Simulation summary

compound, symmetry, system, theory, result
BaZn2P2, I4/mmm, "substitutional Ga on the Zn site, x_Ga = 10%", DFT (r2SCAN), DOS within ~0.4 eV of EF 0.130 states/eV per atom
Ga2AlNP2(100) surface, Imm2, 3.6 Å thick layer, revPBE, theoretical band gap 1.19 eV
Ti2HfCN2, P-3m1, "neutral vacant Hf site, 24-site supercell, all Δμ = 0 relative to the elemental phases", optB88-vdW, formation enthalpy 3.85 eV
HgZn3S4, P3m1, "neutral Hg-on-Zn antisite defect (site 1 of 6), 48-site supercell, all Δμ = 0 relative to the elemental phases", PET-OMat-S (machine-learned potential), formation enthalpy 1.42 eV
In6C3Te2S, Cm, -, MACE-MPA-0 (machine-learned potential), mean atomic volume 24.0 A^3/atom
LaNiSnH2, P63/mmc, -, DFT (PBEsol), theoretical band gap 0.00 eV
KF, -, "(001) surface slab, approx. thickness 14 Å, Rb instead of the outermost K", DFT-LDA, E_vac − E_VBM 5.81 eV
CaAgZn, C2/m, -, DFT (PBEsol), mean atomic volume 21.1 A^3/atom